Calculated properties

Crystal  Space group  Case  Theory  Remark  Result
otherwise unpassivated InN(101̄0) surface  -  reaction In(CH3)2* → InCH3* + CH3* (decomposition of an adsorbed fragment; the group's CH3 moves to a surface In atom that is three or more bonds from its site, and its In atom bonds to a surface N atom that is two bonds from its site) at two bonded surface atoms (In-H and N-In(CH3)2), 1.61 nm² supercell  r²SCAN+rVV10  the surface rearranged as it relaxed  C-In distance at the transition state (a bond that the reaction forms) 2.48 Å; In-N distance at the transition state (a bond that the reaction forms) 2.23 Å; In-C distance at the transition state (a bond that the reaction breaks) 2.39 Å; lower bound on the transition state's imaginary frequency 109 cm-1
reaction Ni(tmeda)Cl2* → Ni(CH3N(CH3)CH2CHN(CH3)CH3)Cl2* + H* on Al/Ni-terminated NiAl(110) precovered with 3.0 CH3CH(CH2)CH3 per nm²  -  1.64 nm² cell, tmeda: tetramethylethylenediamine  harmonic transition-state theory on r²SCAN+rVV10//rev-vdW-DF2  the same calculation in rev-vdW-DF2 missed its lab check on clean surfaces' barriers; the layer rearranges into a higher form than its reference, and a lower one may exist; may be too fast, as any rise to the separated fragments isn't counted; may be bound too weakly, as this method favours another spin  log10 of the forward rate constant in s⁻¹ (200 °C) -13.2; log10 of the forward rate constant in s⁻¹ (300 °C) -8.7; log10 of the forward rate constant in s⁻¹ (400 °C) -5.6; log10 of the reaction probability per collision from the gas (300 °C, if the layer doesn't block it) -18.4
reactant complex of the gas-phase protolysis Cu(dmap)2 + CH3OH → Cu(CH3O)(dmap) + Hdmap  -  doublet; Hdmap: 1-dimethylamino-2-propanol, dmap: 1-dimethylamino-2-propoxide  ωB97M-V//ωB97X-D3(BJ)  not checked against measurements  enthalpy at 298 K relative to the separated reactants -47.7 kJ/mol
HfO₂  Pca2₁, No. 29  polar o-phase (b < c < a setting), (001)[100] shear, remaining stresses relaxed  HSE06 on r²SCAN geometries  on a coarse k-mesh that may miss the band edges  band gap (at r2SCAN's highest stress) 6.08 eV
amorphous In-Zn mixed oxide with a molar In-to-Zn ratio of 1:5  -  O atom (bonded to 2 In and 2 Zn; 2.98 Å from the defect) at an O vacancy holding two H (charge 0; as two H on metals; the missing O was bonded to 4 Zn; nearest metals Zn at 1.9 Å, Zn at 1.9 Å, Zn at 2.3 Å, Zn at 2.4 Å and Zn at 3.1 Å)  r²SCAN  such values missed their lab check; a learned potential made the glass  quadrupole coupling C_Q of ¹⁷O 2.97 MHz; field-gradient asymmetry η 0.58
reactant complex of the gas-phase ligand exchange Ru(acac)2(CO)2 + AlH3 → RuH(acac)(CO)2 + AlH2(acac)  -  singlet; acac: acetylacetonate  PBE0-D3(BJ)//ωB97X-D3(BJ)  not checked against measurements  enthalpy at 298 K relative to the separated reactants -97.1 kJ/mol
Al(111) (clean surface)  -  O atom (in H2O; bonded to 2 H, and to Al of the surface) of reacted H2O2 (split into H2O (on Al) and O (on Al)), at a coverage of 0.91/nm²  PBEsol ΔSCF on r²SCAN+rVV10 geometries  its lab check passed, but had no case like this; other products may be lower  core-level O 1s binding energy (from the Fermi level, calibrated to one measured line) 534.55 eV
cation-anion co-doped m-HfO₂ (P21/c), Y on 3.12% of cation sites, H on 1.56% of anion sites  -  0 GPa, Hf₃₁YO₆₃H quasirandom supercell, single configuration  r²SCAN+rVV10  -  mean Bader charge of Y 2.21 e; mean Bader charge of Hf 2.72 e; mean Bader charge of O -1.36 e; mean Bader charge of H -0.64 e
ordered Mg₀.₂₅Zn₀.₇₅Se  P4̄3m, No. 215  Sc incorporated on the Mg sublattice (ScMg), alloy with ordered site occupancies  DD-RSH-CAM  this method missed its lab check on levels  emission width at 300 K (hole capture at charge 0) 0.31 eV
V_O defect in amorphous In-Ga-Zn oxide, In/Ga/Zn = 2/1/1  -  -  HISS + transition-state theory with r²SCAN prefactors  a learned potential made the glass; not checked against measurements  standard deviation over samples of the activation energy of the defect's diffusivity (charge +2, 100 to 400 °C) 0.20 eV
4H-SiC  P63mc  P on Si's site next to a vacancy of Si, on the hexagonal site of Si and the quasi-cubic site of Si, net spin 1 μB at charge -2 and 0 μB at charge -3  DD-r²SCAN  such barriers missed their lab check, and real ones can be far lower  classical capture barrier from the configuration-coordinate curves (electron capture at charge -2) 0.01 eV; Marcus capture barrier (electron capture at charge -2) 0.02 eV
wurtzite GaN  P6₃mc, No. 186  Sn-vacancy pair (SnGa–VGa), charge 0, spin 1, about Cs symmetry, nucleus: N with 3 Ga at 1.87 to 1.88 Å, 3.51 Å from the atom with the most spin  r²SCAN on HSE06 geometries  in a test radical the isotropic part was over 25% off the all-electron value  isotropic ¹⁴N hyperfine coupling a 5.86 MHz; axial ¹⁴N hyperfine coupling b (A∥ = a + 2b) 2.23 MHz
layered hexagonal phase of GaN containing zinc at 16.7% and silicon at 16.7% of the cation sites, constrained to stay flat  -  on a wurtzite-phase (0001) template at -2% epitaxial strain, single quasirandom Ga₃₂Zn₈Si₈N₄₈ supercell  LDA  not checked against measurements  lattice constant a 3.061 Å; lattice constant c 5.323 Å
OH-terminated α-cristobalite SiO₂(101) with 4.9 OH nm⁻² as single silanols  -  reaction O-H* + Ti(OEt)4 → O-Ti(OEt)3* + EtOH (first ligand exchange), cell area 1.63 nm²  HSE06-D3(BJ)//r²SCAN+rVV10  r2SCAN+rVV10 missed its lab check on barriers  activation barrier (from the adsorbed state) 0.40 eV; transition-state energy (relative to the separated reactants) -1.15 eV; reverse barrier (from the adsorbed products) 0.51 eV; overall barrier (largest rise from any state to a later one, desorption included) 0.64 eV
hydrogen loss from adsorbed HCHO (HCHO* → HCO* + H*) on the Rh(111) slab carrying 1.9 preadsorbed C5H4Me groups per nm²  -  supercell area of 1.57 nm²  harmonic transition-state theory on r²SCAN+rVV10//rev-vdW-DF2  the same calculation in rev-vdW-DF2 missed its lab check on clean surfaces' barriers; any barrier to entering the layer is left out; the slab's lower magnetic state isn't used  log10 of the reaction probability per collision from the gas (300 °C, if the layer doesn't block it) 0.0
interstitial hydrogen close to the interface between Al₂SiO₅ and GaN(0001)  -  amorphous Al₂SiO₅ side of interface 2, 2.3 Å in, GaN N face (0001̄), bonds to 2 O when q = +1, to 1 Al when q = -1  TASK  one site in one model; shallow levels aren't counted  stable charge with the Fermi level at the VBM of GaN 1 e; stable charge with the Fermi level at the CBM of GaN -1 e
p(2×2) asymmetric-dimer phase of clean Si₀.₅Ge₀.₅(100)  -  C atom (in C2H5; bonded to 3 H and C) of reacted GaEt3 (split into C4H10Ga (on Ge) and C2H5 (on Si)), at a coverage of 0.82/nm²  r²SCAN ΔSCF on r²SCAN+rVV10 geometries  its lab check passed, but had no case like this; one random arrangement of the alloy; other products may be lower  core-level C 1s binding energy (from the vacuum level of the adsorbate-free surface, calibrated to one measured line) 289.40 eV
SiH(NMe2)3 adsorbed on bare MgO(100)  -  0.71 intact molecules per nm²  RPBE-D3//r²SCAN+rVV10  not checked against measurements  adsorption energy (negative if bound) -1.18 eV
Ru  P63/mmc  cleavage through a sheet of W on Ru sites in the (0001) plane, 3.95 W per nm² or 1 per 4 primitive cells of the plane, neutral cell, cut between atomic planes 2.13 Å apart  r²SCAN  -  rigid separation energy (at a rigid opening of 0.25 Å) 0.485 J/m²; rigid separation energy (at a rigid opening of 0.45 Å) 1.232 J/m²; rigid separation energy (at a rigid opening of 0.54 Å) 1.594 J/m²; rigid separation energy (at a rigid opening of 0.65 Å) 2.037 J/m²; rigid separation energy (at a rigid opening of 0.9 Å) 2.981 J/m²; rigid separation energy (at a rigid opening of 1.4 Å) 4.415 J/m²
Mo(110) (clean surface)  -  surface Mo atom (bonded to 10 Mo, and to C of the adsorbate; level with the adsorbate-free surface's top heavy atom; one of 3 alike) beside intact adsorbed Mo(C6H6)2, at a coverage of 0.89/nm²  r²SCAN ΔSCF on r²SCAN+rVV10 geometries  its lab check passed, but had no case like this; partly dissociated, with a bond stretched by over 18%  core-level Mo 3d5/2 binding energy (from the Fermi level, calibrated to one measured line) 227.77 eV; core-level Mo 3d5/2 binding-energy shift (relative to the substrate's own line) -0.12 eV; initial-state part of the Mo 3d5/2 shift (relative to the substrate's own line) -0.04 eV; final-state (screening) part of the Mo 3d5/2 shift (relative to the substrate's own line) -0.08 eV
MgAl₂O₄ glass  -  one Ar atom  r²SCAN on r²SCAN+rVV10 geometries  not checked against measurements; a learned potential made the glass  solution energy at the lowest site (from the free gas, negative if bound, median over 5 cells) 1.68 eV
gaseous CoI(CO)  -  name: carbonyliodocobalt  binary-encounter-Bethe (BEB) theory on G0W0 levels//ωB97X-D3(BJ)  not checked against measurements  total electron-impact ionization cross section at 10 eV 0.418 Å²; total electron-impact ionization cross section at 12 eV 1.56 Å²; total electron-impact ionization cross section at 15 eV 3.26 Å²; total electron-impact ionization cross section at 20 eV 5.56 Å²; total electron-impact ionization cross section at 30 eV 8.93 Å²; total electron-impact ionization cross section at 50 eV 11.5 Å²
reaction SiH₂(OH)-SiH₃ + NH₂O⁻ (Si-Si cleavage, aqueous, Si cluster model)  -  3 added explicit waters, c(etchant) = 1 mol/L, along the associative path  ωB97M-V/C-PCM//B3LYP-D4  this method missed its lab check  Gibbs energy of the product complex relative to the separated reactants (25 °C) -113.9 kJ/mol
N₃Nb₄  I4/mmm, No. 139  Pt incorporated on the Nb sublattice (PtNb), lowest-energy inequivalent site  r²SCAN  not checked against measurements  solution energy (against bulk Pt and bulk Nb) 2.83 eV